Calculated properties

Compound & Space group & Case & Theory & Remark & Lattice thermal conductivity (T = 300 K, boundary mean free path Λ$_{b}$ = 20 nm) [W/m·K] & Lattice thermal conductivity (T = 300 K, boundary mean free path Λ$_{b}$ = 100 nm) [W/m·K] & Lattice thermal conductivity (T = 300 K, boundary mean free path Λ$_{b}$ = 1000 nm) [W/m·K] \\
\hline
4H-SiC & P6$_{3}$mc & iron interstitial defect (Fe$_{i}$), polytype 4H, defect charge -2, defect conc. 1E20/cm3, excl. free-carrier scattering, directional avg. & HSE06 (partly with r²SCAN force constants) + T-matrix and Boltzmann transport & the same calculation in r2SCAN missed its lab check on dopants that give free carriers; the defect's scattering is probably a little low; from a small supercell, whose images affect the defect strongly & 25.0 & 52.5 & 97.1 \\